Q: What does DFT-HSE06 give for the (010) Hf<sub>6</sub>C<sub>5</sub>O surface [C2/m] (4.9 Å film)?
A: The D(E) averaged from about 0.2 eV below to about 0.2 eV above E<sub>F</sub> is 0.443 states/eV per atom.

Q: What does r2SCAN+rVV10 give for Pd<sub>2</sub>GeSi [P2<sub>1</sub>]?
A: The D(E) averaged from about 0.2 eV below to about 0.2 eV above E<sub>F</sub> is 0.282 states/eV per atom.

Q: What does DFT-r2SCAN give for the (11-20) La<sub>4</sub>Zn<sub>3</sub>Ga surface [R-3m] (5.2 Å film)?
A: The D(E) averaged from about 0.2 eV below to about 0.2 eV above E<sub>F</sub> is 1.275 states/eV per atom.

Q: What does r2SCAN+D3(BJ)-ATM give for the (110) Zr<sub>4</sub>AgZn surface [P4/mmm] (4.6 Å film)?
A: The D(E) averaged from about 0.2 eV below to about 0.2 eV above E<sub>F</sub> is 1.300 states/eV per atom.

Q: What does WC give for a (110)-cut slab of Sr<sub>2</sub>MgAu (about 8 Å thick (on the ordered crystal's own axes), with Cu for the outermost Au) (remark: doubtful)?
A: The D(E) averaged from about 0.2 eV below to about 0.2 eV above E<sub>F</sub> is 0.876 states/eV per atom.

Task: estimate the SOGGA result for the (010) BaAg surface [Pnma] (9.7 Å film).
Answer: D(E) averaged from about 0.2 eV below to about 0.2 eV above E<sub>F</sub> 0.738 states/eV per atom

Q: What does r2SCAN+SOC give for the (101) Zr<sub>8</sub>Au surface [I4/mmm] (11.6 Å film)?
A: The D(E) averaged from about 0.2 eV below to about 0.2 eV above E<sub>F</sub> is 1.247 states/eV per atom.

Q: What does r2SCAN+D3(BJ) give for the (110) Mg<sub>3</sub>Sc<sub>4</sub>Cu surface [P4/mmm] (9.2 Å film) (remark: doubtful)?
A: The D(E) averaged from about 0.2 eV below to about 0.2 eV above E<sub>F</sub> is 1.183 states/eV per atom.

Q: What does DFT (LDA) give for the (001) NiZnAs surface [P4/nmm] (5.5 Å film)?
A: The D(E) averaged from about 0.2 eV below to about 0.2 eV above E<sub>F</sub> is 0.756 states/eV per atom.

Task: estimate the HSE12 result for the (101) Sc<sub>3</sub>Au<sub>2</sub>Cu surface [P4/mmm] (12.6 Å film).
Answer: D(E) averaged from about 0.2 eV below to about 0.2 eV above E<sub>F</sub> 0.367 states/eV per atom

Task: estimate the DFT-r2SCAN result for Hf<sub>3</sub>MnN [Cmcm].
Answer: D(E) averaged from about 0.2 eV below to about 0.2 eV above E<sub>F</sub> 0.756 states/eV per atom

Task: estimate the MS1 result for FePt<sub>2</sub> [I4/mmm].
Answer: D(E) averaged from about 0.2 eV below to about 0.2 eV above E<sub>F</sub> 0.607 states/eV per atom, average v<sub>F</sub> 5.910 10⁵ m/s, spin polarization around the Fermi energy -29.82 % and maximum spin magnetic moment on a single atom 3.194 μ_B

Q: What does r2SCAN+D3(BJ)-ATM give for the (001) Nb<sub>4</sub>InTe<sub>4</sub>Se<sub>4</sub> surface [F-43m] (11.0 Å film)?
A: The D(E) averaged from about 0.2 eV below to about 0.2 eV above E<sub>F</sub> is 0.419 states/eV per atom.

Q: What does BEEF-vdW give for RhPd<sub>4</sub>Zn<sub>5</sub> [P4/mmm]?
A: The D(E) averaged from about 0.2 eV below to about 0.2 eV above E<sub>F</sub> is 0.271 states/eV per atom.

Task: estimate the r2SCAN+rVV10 result for the (10-10) Ti<sub>3</sub>In<sub>3</sub>Al<sub>2</sub> surface [P-62m] (6.4 Å film).
Answer: D(E) averaged from about 0.2 eV below to about 0.2 eV above E<sub>F</sub> 0.831 states/eV per atom

Q: What does DFT-r2SCAN give for the (101) Hf<sub>2</sub>Nb<sub>2</sub>Zn surface [I4/mmm] (9.8 Å film)?
A: The D(E) averaged from about 0.2 eV below to about 0.2 eV above E<sub>F</sub> is 1.200 states/eV per atom.